Calculated properties

Within HSE06, O vacancy in amorphous In–Ga–Zn–O with a cation ratio In:Ga:Zn of 5:1:3 (mean of 7 O sites, each with 2 In + 2 Zn nearest neighbours) (remark: a learned potential made the glass; not checked against measurements) is found to have a lowest single-hop barrier (charge +2, the vacancy moves) of 0.67 eV.

Within HSE06, interstitial O in amorphous InGaZnO4 of low density (5.53 g/cm³) (at a site where it rests at charge 0 as a peroxide ion, with O bonded to Ga at 1.86 Å, and O bonded to Zn at 2.12 Å, Zn at 2.14 Å, In at 2.22 Å) (remark: a learned potential made the glass; not checked against measurements, and a related check on crystals missed; a single hole may be bound too weakly; one site in one model) is found to have a transition level below conduction band (0/-1) of -0.01 eV, a transition level below conduction band (-1/-2) of 1.34 eV, a transition level above valence band (0/-1) of 2.62 eV and a transition level above valence band (-1/-2) of 1.27 eV.

An O atom (bonded to 3 Ga; 2.65 Å from the defect) at an O vacancy holding one H (charge +1; as H on metal; the missing O was bonded to 4 Ga; nearest metals Ga at 1.8 Å, Ga at 2.1 Å, Ga at 2.2 Å, Ga at 2.3 Å and Ga at 3.4 Å) in am-Ga₂O₃ was studied in HSE06 on r2SCAN geometries (remark: such values missed their lab check; a learned potential made the glass), where its quadrupole coupling C_Q of ¹⁷O equals 4.87 MHz.

The reaction BuPO3H2 → O2P(OH)Bu* + H* (by O-H scission; BuPO3H2 = butylphosphonic acid) on disordered RuO2 layer on Ru(0001), with 3.8 OH per nm² (a model of ruthenium's native oxide) (1.57 nm² cell) was studied in RPBE//r2SCAN+rVV10 (remark: r2SCAN+rVV10 missed its lab check on barriers; a lower path may exist; a lower, reacted state exists; a structure isn't fully relaxed; its electronic state is in doubt; one patch of a glass that a learned potential made), where its activation barrier (from the adsorbed state) equals 0.68 eV.

The O vacancy neighboring the O vacancy (VO–VO) in bixbyite Y₂O₃ (spin-1/2 center with charge -1 and roughly C2 symmetry) was studied in PBEsol on HSE06 geometries, where its net spin on all the O atoms equals 0.28 electrons and its net spin on all the Y atoms equals 0.72 electrons.

An S atom (bonded to 4 F, and to Ir of the surface) of intact adsorbed SF4 on pristine Ir(111) (θ = 0.98 nm⁻²) was studied in PBEsol ΔSCF on r2SCAN+rVV10 geometries (remark: its lab check passed, but had no case like this; at best metastable, as a reacted form is lower), where its core-level S 2p3/2 binding energy (from the Fermi level, calibrated to one measured line) equals 168.09 eV.

Within PBEsol (partly with r2SCAN force constants) + T-matrix and Boltzmann transport, an In substitutional on Si (InSi) in 3C-SiC (F4̄3m, no. 216) (defects of charge -1, ignoring scattering from mobile carriers) (remark: the same calculation in r2SCAN missed its lab check on dopants that give free carriers; the defect's scattering is probably a little low; may not be converged in the phonon mesh; from a small supercell, whose images affect the defect strongly) is found to have a lattice thermal conductivity at 300 K (1e17 defects/cm³) of 477 W/(m K), a lattice thermal conductivity at 300 K (1e18 defects/cm³) of 447 W/(m K), a lattice thermal conductivity at 300 K (1e19 defects/cm³) of 355 W/(m K) and a lattice thermal conductivity at 300 K (1e20 defects/cm³) of 193 W/(m K).

Pca21-phase Hf₀.₅Zr₀.₅O₂ doped with 3.12% Y and 3.12% Gd (cation-site basis) and containing 1.56% compensating O vacancies (O-site basis) (σ = 0, Hf₁₅Zr₁₅YGdO₆₃ SQS (one configuration), homogeneous P reversal through P4_2/nmc) was studied in r2SCAN+rVV10 (remark: not checked against measurements), where its switching barrier equals 49.6 meV per formula unit, its energy of the reversed state relative to the start, with the dopants left in place equals 19.6 meV per formula unit and its spontaneous polarization (half the charge switched along c) equals 48.8 μC/cm².

Within rev-vdW-DF2//r2SCAN+rVV10, the reaction C2H5* → H* + C2H4(g) (β-hydride elimination; the group's β H atom goes to a surface P atom that is bonded to its site) at two bonded surface atoms (In-C2H5 and bare P) on otherwise clean InP(110) surface (periodic surface cell, 1.47 nm²) (remark: not checked against measurements; the reference surface relaxed to a lower form) is found to have an activation barrier of 1.04 eV and a reverse barrier (from the adsorbed products) of 0.53 eV.

A Zn substitutional (ZnMo) in Mo was studied in PBEsol (remark: this method missed its lab check), where its change in formation energy at a hydrostatic volume change of -1.5% equals -48 meV, its change in formation energy at a hydrostatic volume change of +1.5% equals 41 meV, its change in formation energy at -2% biaxial strain in the (110) plane equals -83 meV, its change in formation energy at +2% biaxial strain in the (110) plane equals 48 meV, its change in formation energy at -1% strain under uniaxial stress along [100] equals -21 meV and its change in formation energy at +1% strain under uniaxial stress along [100] equals 8 meV.

Within B2GP-PLYP-D3(BJ)//ωB97X-D3(BJ), the OH⁻ + AsO fragmentation channel in DEA to gaseous AsO(OH) (remark: not checked against measurements) is found to have a thermochemical threshold energy at 0 K of 2.15 eV.

Within ωB97M-V/SMD//B3LYP-D4, the aqueous oxidation of the Ge-H bond of GeH2(SiH3)-H (a cluster model of SiGe) by peracetic acid (3 further explicit waters, etchant at 1 mol/L, one-step oxidation) (remark: this method missed its lab check; probably too high, as this functional overestimates saddles with a long O-O bond) is found to have an electronic energy of the transition state relative to the separated reactants (Ge-O forms, H-O forms, Ge-H breaks and O-O breaks) of 93.2 kJ/mol.

Within HSE06-D3(BJ)//r2SCAN+rVV10, the reaction OH* + pyrrole → NC4H4* + H2O on amorphous HfO₂ with 6.7×10¹⁴ OH/cm² (simulation cell cross-section 1.19 nm²) (remark: not checked against measurements; one patch of a glass that a learned potential made) is found to have a reaction energy (from the separated reactants to the adsorbed products) of -0.44 eV, a reaction energy (from the separated reactants to the separated products) of 0.53 eV, a reaction energy (from the separated reactants to the separated products, with the surface annealed) of 0.02 eV and a desorption energy of the gaseous product of 0.97 eV.

Within CCSD(T)//PBE0-D3(BJ), the gas-phase reaction VBr4 + H2O → VBr3(OH) + HBr (remark: not checked against measurements; the barrier from the reactants' complex may be much higher) is found to have an activation enthalpy at 298 K (one step, from separated reactants) of 47.5 kJ/mol.

the reaction 3 Mo(CO)6(g) + 2 SiHCl3(g) → Mo3Si(s) + SiCl4(g) + 18 CO(g) + 2 HCl(g) was studied in ωB97M(2) with measured sublimation enthalpies and rev-vdW-DF2's formation energy of the solid (remark: the same calculation in ωB97M-V missed its lab check), where its reaction enthalpy at 298 K equals 9.34 eV.

Within r2SCAN+rVV10, brookite-type TiO₂ in which hafnium replaces 5 of the titanium atoms in 8 formula units (SQS, no configurational averaging, zero stress, space group: P1) (remark: not checked against measurements; the brookite cell's phonons weren't tested) is found to have a mean bond length of Hf of 2.070 Å, an effective coordination number of Hf of 5.9, a mean bond length of Ti of 1.962 Å and an effective coordination number of Ti of 5.8.

the reaction AlCpCl2* → AlCpCl* + Cl* on Al-terminated Al3Ti(110) was studied in harmonic transition-state theory on optB88-vdW//rev-vdW-DF2 (remark: the same calculation in rev-vdW-DF2 missed its lab check on barriers), where its log10 of the forward rate constant in s⁻¹ (200 °C) equals 11.1, its log10 of the forward rate constant in s⁻¹ (300 °C) equals 11.4, its log10 of the forward rate constant in s⁻¹ (400 °C) equals 11.7, its log10 of the backward rate constant in s⁻¹ (300 °C, per site at unit coverages) equals 12.6 and its log10 of the reaction probability per collision from the gas (300 °C) equals 0.0.

(benzene)(1,3-cyclohexadiene)ruthenium adsorbed on bare Cu2O(111) (0.81 intact molecules per nm²) was studied in ωB97M-V//r2SCAN+rVV10 (remark: not checked against measurements; partly dissociated, with a bond stretched by over 18%), where its adsorption energy (negative if bound) equals -1.33 eV.

the transition state of the gas-phase ligand exchange Pt(CH2CHCH2)2 + AlCl3 → Pt(CH2CHCH2)Cl + Al(CH2CHCH2)Cl2 (singlet path, step 1 of 2) was studied in ωB97X-D3(BJ), where its magnitude of the imaginary frequency equals 156 cm-1 and its total Hirshfeld charge on the first reactant's atoms equals 0.42 e.

Within HSE06 on r2SCAN geometries, an O atom (bonded to 1 Ga and 3 Zn; 3.51 Å from the defect) at an O vacancy (charge 0; the missing O was bonded to 1 Ga and 2 Zn; nearest metals Ga at 1.6 Å, Zn at 1.7 Å, Zn at 2.4 Å, Zn at 2.8 Å and Zn at 2.8 Å) in amorphous gallium-zinc oxide (1:5 Ga:Zn) (remark: such values missed their lab check; a learned potential made the glass) is found to have a quadrupole coupling C_Q of ¹⁷O of -3.84 MHz.

the Cu (fcc)/CoSi (B20) interface in the (111)/(001) orientation (listed bottom to top, common cell with 14:4 surface unit cells, peak strain 0.5%, successive crystals' close-packed directions rotated 8°) was studied in RPBE (remark: the same calculation in r2SCAN missed its lab check; an idealized interface), where its work of adhesion (between the lower Cu and the upper CoSi) equals 2.08 J/m².

Within DD-PBE0, the fluorine-on-oxygen substitutional defect in amorphous indium-gallium-zinc oxide (In:Ga:Zn molar ratio of 3:1:1) (n-type limit (E_F at the CBM), chemical potentials set by ½F₂ and ½O₂, original first shell of the O site: Zn at 1.92 Å, In at 2.06 and 2.08 Å) (remark: a learned potential made the glass; not checked against measurements; one site in one model) is found to have a formation energy (charge +1) of -0.97 eV.

w-GaN:Y with Y at 33.3% of cation sites ((0001) film, equibiaxial strain 0%, one SQS realization (Ga₃₂Y₁₆N₄₈), single polarization domain) was studied in r2SCAN (remark: the same calculation in r2SCAN+rVV10 missed its lab check), where its piezoelectric constant d33,f of a clamped film (along its normal) equals 8.46 pm/V.

one Nb atom on free-standing graphene with a four-atom vacancy (one C plus its three nearest neighbours removed) whose 6 rim atoms each carry one H (at the minimum-energy position) was studied in r2SCAN+rVV10 (remark: a lower state that displaces an atom of the sheet isn't counted), where its distance from the sheet's mid-plane equals 0.45 Å, its Bader charge of Nb equals 1.07 e, its Hirshfeld moment of Nb equals 2.58 μB, its net spin moment equals 3 μB and its shortest Nb-C distance equals 2.25 Å.

An N atom (in C6H16HfN2; bonded to 2 C and Hf) of reacted Hf(NEtMe)4 (split into C6H16HfN2 (on O and Si) and 2 × C3H8N (on Si)) on dried a-SiO₂ slab with a free OH coverage of 1.4 nm⁻² and strained Si exposed at the surface (θ = 0.69 nm⁻²) was studied in r2SCAN ΔSCF on r2SCAN+rVV10 geometries (remark: its lab check passed, but had no case like this; one small patch, and a learned potential made the glass; the surface is metastable, as it has a lower form; other products may be lower), where its core-level N 1s binding energy (from the vacuum level of the adsorbate-free surface, calibrated to one measured line) equals 403.23 eV.

Within r2SCAN, (111) cleavage through a layer of substitutional V on Al sites in Al (Fm3̄m, no. 225) (Γ_V = 3.63 nm⁻² (1 per 4 primitive 2D cells), cell charge q = 0, cut between atomic planes spaced by 2.30 Å, post-cleavage state with V on the geometry-optimized surface) is found to have a Bader charge of V of 0.36 e, a shortest V-Al distance of 2.709 Å, a height of V above the outermost host atom of -0.16 Å and a magnetic moment of V of 1.84 μB.

Ir self-diffusion along the coherent interface of Ir(111) with Ru(0001) (domain matching at 1:1 surface unit cells, 0° twist, Ru carrying strains of 0.5% and 0.5%) was studied in r2SCAN (remark: this method missed its lab check; an idealized interface; metastable, as the host can rebuild around the defect), where its migration barrier of the Ir self-interstitial (along [-101]) equals 0.50 eV and its migration barrier of the Ir self-interstitial (along [1-21]) equals 0.50 eV.

Within LDA, Pca21-phase HfO₂ doped with 12.5% Al and 6.25% Ti (cation-site basis) and containing 3.12% compensating O vacancies (O-site basis) (stress-free, one Hf₂₆Al₄Ti₂O₆₂ SQS, monodomain, 1 = long axis, 3 = polarization direction with fluorite as the nonpolar reference) (remark: not checked against measurements) is found to have a piezoelectric constant e33 of -2.84 C/m², a piezoelectric constant e31 of -2.36 C/m², a piezoelectric constant e32 of -2.42 C/m², a piezoelectric constant e15 of -0.18 C/m² and a piezoelectric constant e24 of 0.61 C/m².

MoF6 adsorbed on a full inhibitor layer of acetic acid (bound by AcOH + NH2* → C2H3O2* + NH3; 4.3 per nm²), less one molecule per cell, on amorphous Si₃N₄ with 4.3×10¹⁴ cm⁻² NH₂ and 4.3×10¹⁴ cm⁻² NH (simulation cell cross-section 1.16 nm²) was studied in transition-state theory on optB88-vdW//r2SCAN+rVV10 (remark: not checked against measurements; one patch of a glass that a learned potential made; the slab has a lower form; with estimated vibrations), where its Arrhenius activation energy of molecular desorption (400 °C) equals 0.75 eV, its log10 of the rate constant of molecular desorption in s⁻¹ (250 °C) equals 9.9, its log10 of the rate constant of molecular desorption in s⁻¹ (400 °C) equals 11.6 and its log10 of the rate constant of molecular desorption in s⁻¹ (550 °C) equals 12.6.

The reaction SiH2Cl2(g) → SiH2Cl* + Cl* (dissociative adsorption) at the two atoms of one dimer (bare Si and bare Si) on otherwise H-covered Si(001)-2×1, with one Ge atom in the nearest like top site that isn't bonded to the site (2.36 nm² cell) was studied in rev-vdW-DF2//r2SCAN+rVV10 (remark: not checked against measurements), where its adsorption energy before reaction (negative if bound) equals -0.39 eV and its reaction energy (from the separated reactants to the product) equals -2.17 eV.

Within r2SCAN, interstitial O in amorphous Ga-Zn oxide (Ga:Zn = 1:2) (at a site where it rests at charge 0 as a peroxide ion, with O bonded to Ga at 1.89 Å, Zn at 2.03 Å, and O bonded to Zn at 2.05 Å, Zn at 2.23 Å, Zn at 2.24 Å) (remark: a learned potential made the glass; not checked against measurements, and a related check on crystals missed; a single hole may be bound too weakly; one site in one model) is found to have a transition level below conduction band (0/-1) of 1.19 eV, a transition level below conduction band (-1/-2) of 1.06 eV, a transition level above valence band (0/-1) of 0.35 eV and a transition level above valence band (-1/-2) of 0.48 eV.

The reaction Ru(EtCp)2 → C14H17Ru* + H* (by C-H scission; Ru(EtCp)2 = bis(ethylcyclopentadienyl)ruthenium) at a full inhibitor layer of pyridine (bound by pyridine → pyridine*; 2.5 per nm²) on bare Ru(0001) surface (simulation cell cross-section 1.57 nm²) was studied in r2SCAN+rVV10 (remark: other bonds change too; the inhibitors move aside, over an unknown barrier), where its Bader charge of the reacting C atom at the transition state equals -0.29 e and its Bader charge of the reacting H atom at the transition state equals 0.00 e.